First-principles data

Ti-Ta-Mo compound TiTa$_{2}$Mo$_{3}$ in P4/mmm, No. 123 by PET-OMat-S (machine-learned potential) -> K$_{0}$ 198 GPa